First-principles data

Task: estimate the r²SCAN+rVV10//rev-vdW-DF2 result for the reaction Rh(MeCp)(chd)* → Rh(cyclo[CH2CHCHCHCHCH])(MeCp)* + H* on Rh(111) precovered with 7.6 O per nm² (1.57 nm² cell, chd: 1,3-cyclohexadiene) (remark: the same calculation in rev-vdW-DF2 missed its lab check on clean surfaces' barriers; includes a transfer of charge that depends on the cell, and is probably overstated; the layer has a lower arrangement that the search missed; the layer rearranges into a higher form than its reference, and a lower one may exist; the search may have missed a lower arrangement of the layer; the slab's lower magnetic state isn't used).
Answer: barrier height from the adsorbed reactant to the transition state 0.57 eV

Q: What does optB88-vdW//rev-vdW-DF2 give for the reaction HCOOH* → HCO* + OH* on Ru(0001) precovered with 1.3 dmpd per nm² (1.59 nm² cell, dmpd: 2,4-dimethylpentadienyl) (remark: the same calculation in rev-vdW-DF2 missed its lab check on clean surfaces' barriers)?
A: The barrier height from the adsorbed reactant to the transition state is 0.26 eV.

Q: What does r²SCAN+rVV10//rev-vdW-DF2 give for the elementary step CH3CH2I* → CH3CHI* + H* on Mo(110) precovered with 2.3 cyclopentadienyl groups per nm² (slab cell with a surface area of 1.75 nm²) (remark: the same calculation in rev-vdW-DF2 missed its lab check on clean surfaces' barriers; only an estimate, as no saddle converged; a reactant or product has no intact minimum; further bonds break past the saddle)?
A: The barrier height from the adsorbed reactant to the transition state is 0.22 eV.

Task: estimate the r²SCAN+rVV10//rev-vdW-DF2 result for BHF(ads) → BH(ads) + F(ads) on the Ir(100) surface (remark: the same calculation in rev-vdW-DF2 missed its lab check).
Answer: barrier height from the adsorbed reactant to the transition state 0.62 eV